clean (100) face of germanium with p(2×2)-ordered buckled dimers, band of the skeletal bend at Ge bonded to three Ge and N (one mode per cell) at the reacting site after the step Hf(NEtMe)4 → Hf(NEtMe)3* + NEtMe*, cell area 1.3 nm²
functional: DFT-PBEsol
remark: another conformer than in r2SCAN+rVV10; the product may have lower forms
wave number (harmonic): 303 1/cm

rhombohedral LaAlO3, interstitial hydrogen atom neighboring fluorine replacing oxygen, charge 0, C1 symmetry, local vibrational mode: the highest of 3
functional: PBEsol at r²SCAN's lattice
harmonic frequency calculated in the 80-atom host supercell with one k-point: 1473 1/cm